First-principles data

Task: estimate the ωB97M-V//r2SCAN+rVV10 result for the reaction F* + aniline → NHPh* + HF on a-SiO2 surface covered with fluorine at 4.1 atoms/nm² (1.45 nm² surface unit cell) (remark: r2SCAN+rVV10 missed its lab check on barriers; one patch of a glass that a learned potential made; the slab has a lower form).
Answer: E_a from the adsorbed state 1.51 eV and ΔE_TS (vs. separated reactants) 0.73 eV

Task: estimate the PBEsol on r2SCAN geometries result for vacancy-mediated Al diffusion in hexagonal titanium diboride (P6/mmm, No. 191) (substitutional on the Ti site, paired with V_Ti) (remark: not checked against measurements; activation energies built on it missed their lab check).
Answer: migration energy in the (001) plane 5.79 eV, upper bound on the migration barrier for three-dimensional diffusion 8.88 eV and maximum saddle-point energy of the dopant-moving jumps, with the lowest dopant–vacancy pair as zero 2.05 eV

Q: What does HSE06 ΔSCF on r2SCAN+rVV10 geometries give for a surface Si atom (bonded to 3 Si, and to Ta of the adsorbate; 0.4 Å below the adsorbate-free surface's top heavy atom) beside intact adsorbed TaCl5 on bare Si(100), with buckled dimers (p(2×2)) (coverage 0.85 per nm²) (remark: its lab check passed, but had no case like this; partly dissociated, with a bond stretched by over 18%; at best metastable, as a reacted form is lower)?
A: The Si 2p3/2 binding energy (referenced to the vacuum level of the adsorbate-free surface, calibrated to one measured line) is 104.19 eV and the Si 2p3/2 core-level shift with respect to the substrate line is -0.10 eV.

Task: estimate the r2SCAN result for an In atom (bonded to 6 O; 3.97 Å from the defect) at an O vacancy holding two H (charge +2; as one H on metal and a hydroxyl; the missing O was bonded to 2 In and 1 Zn; nearest metals In at 2.0 Å, In at 2.1 Å, Zn at 2.3 Å, In at 3.2 Å and Zn at 3.3 Å) in amorphous indium gallium zinc oxide with an atomic ratio of In:Ga:Zn = 5:1:3 (remark: not checked against measurements; a learned potential made the glass; without the cell's charged background, about 0.2 eV higher per unit of positive charge; with the core hole its sign may differ).
Answer: ΔE_B(In 1s, initial state) with respect to the pristine-film In average 0.36 eV and ΔE_B(In 1s, initial state) with respect to the same site in the defect-free cell 0.00 eV